dhcp aluminum(0001) surface, t_film = 16.6 Å / PBE / γ_surf: 0.82 J/m2; vs expt.: Al (Fm-3m): mean surface energy 0.98 J/m²
hcp Pb (P63/mmc), (0001) surface, 8.8 Å film / LDA / N(E) within ~0.2 eV of EF: 0.911 states/eV per atom
Y2ScGaN4 (Cm) / PBEsol / calculated direct band gap: 1.248 eV
titanium tungsten nitride (TiWN2) (Pmm2, orthorhombic), Ti(W)⁰ defect, supercell size: 32 atoms, reference: pure elements / PBEsol (remark: doubtful) / energy of formation: -1.79 eV
tantalum rhenium silicide (TaReSi4) (C2/m, monoclinic), (100) surface, t_film = 11.9 Å / PBE / γ_surf: 1.99 J/m2
strontium hafnium tin oxide (Sr2HfSnO6) (C2/m, monoclinic) / r²SCAN / enthalpy of formation: -3.08 eV/atom
molybdenum rhenium sulfide (MoReS4) (P-1, triclinic) / SCAN / N(E) within ~0.4 eV of EF: 0.389 states/eV per atom
chalcopyrite zinc germanium phosphide(110) surface (I-42d, tetragonal), t_film = 9.7 Å / PBE / ionization energy: 5.35 eV
MoW2Se3Te3, sheet / PBEsol (remark: doubtful) / ionization energy: 5.40 eV
silica (C2, monoclinic), Va(Si)⁰ defect (site 1 of 2), simulation box of 36 atoms / PBEsol / total spin moment per cell: 2 μ_B / maximum site-projected spin moment: 0.436 μ_B
BaGe3 (P63/mmc) / PBEsol / V/N: 25.0 Å³/atom
beryllium cadmium mercury telluride (Be2Cd2HgTe5) (R3m, rhombohedral) / PBE+D3(BJ) / hole effective mass (harmonic mean over directions): 0.216 mₑ